HSE run on four-coordinate vacancy adjacent to Sn and Sc in the polar phase of HfO2 (Δμ(O) = −3 eV) finished: depth of the first electron = 2.75 eV, optical depth of the first electron = 4.25 eV, correlation energy U = -0.392 eV